{"formula": "SrGeTeO6", "sg": "P312", "case": "temperature: 300", "xc": "DFT-HSE06", "lattice thermal conductivity in its best direction at 300 K by the Boltzmann equation in HSE06 [W/(m K)]": 12.60, "mean lattice thermal conductivity with one isotope of each element at 300 K by the Boltzmann equation in HSE06 [W/(m K)]": 10.43, "share of the heat-carrying phonons' scattering that is by four-phonon collisions at 300 K by the Boltzmann equation in HSE06 [%]": 5.0, "free path beyond which half of the heat is carried at 300 K by the Boltzmann equation in HSE06 [nm]": 36.0, "lattice thermal conductivity along a at 300 K by the Boltzmann equation in HSE06 [W/(m K)]": 12.60, "lattice thermal conductivity along b at 300 K by the Boltzmann equation in HSE06 [W/(m K)]": 12.60}
{"formula": "ZrPdSn", "sg": "F-43m", "case": "temperature: 300", "xc": "DFT-HSE06", "lattice thermal conductivity in its best direction at 300 K by the Boltzmann equation in HSE06 [W/(m K)]": 16.22, "mean lattice thermal conductivity with one isotope of each element at 300 K by the Boltzmann equation in HSE06 [W/(m K)]": 17.53, "share of the heat-carrying phonons' scattering that is by four-phonon collisions at 300 K by the Boltzmann equation in HSE06 [%]": 4.9, "free path beyond which half of the heat is carried at 300 K by the Boltzmann equation in HSE06 [nm]": 48.0, "lattice thermal conductivity along a at 300 K by the Boltzmann equation in HSE06 [W/(m K)]": 16.22, "lattice thermal conductivity along b at 300 K by the Boltzmann equation in HSE06 [W/(m K)]": 16.22}